Computed values

formula & space group & functional & result \\
\hline
Sr4FeIrO8 & Cmmm & r2SCAN+U & states at the Fermi level 0.39 per eV per atom \\
NiB₄ & Cm, no. 8 & r²SCAN & mean Bader basin volume (Ni) 10.3 Å³; mean Bader basin volume (B) 6.9 Å³ \\
ordered W₀.₅Mo₀.₅B & I4₁md, no. 109 & r²SCAN & mean Bader charge (W) 0.82 e; mean Bader charge (Mo) 0.76 e; mean Bader charge (B) -0.79 e \\
LiY4BiS8 & R3m & HSE & calculated band gap 2.79 eV \\
Pd₅Au₄Bi & P4/mmm, no. 123 & r²SCAN & volume 17.1 Å³/atom \\
PrCd & Pm3̄m, no. 221 & r²SCAN & states at the Fermi level 0.88 per eV per atom \\
Sr2Ru2GeSi & P4mm & r²SCAN & volume 23.4 Å³/atom \\
KLiSiAs2 & C2/m & r2SCAN+SOC & valence spin splitting 0.00 meV; valence spin splitting coefficient α 0.00 eV Å; conduction spin splitting 0.00 meV; conduction spin splitting coefficient α 0.00 eV Å \\
Ca₂CrRuO₆ & C2/m, no. 12 & r2SCAN+U & elastic constant (C44) 68.6 GPa; elastic constant (C55) 117 GPa; elastic constant (C66) 55.4 GPa; elastic constant (C15) 7.0 GPa; elastic constant (C25) -28.1 GPa; elastic constant (C35) -16.7 GPa \\
CeCu₂Zn₃ & P6/mmm, no. 191 & r²SCAN & net magnetic moment 0.00 μB/atom \\
GaCr₅S₈ & Cm, no. 8 & r2SCAN shifted to the HSE06 gap & refractive index at 589 nm (at 12° from a) 3.34; refractive index at 589 nm (at 27° from c) 3.51; refractive index at 589 nm (along b) 3.64 \\
Ti₂TaRh₅ & Pbam, no. 55 & r²SCAN & absorption of a small sphere in water (400 to 700 nm) 8.2 μm²/μm³; absorption of a small sphere in water (700 to 1350 nm) 3.5 μm²/μm³ \\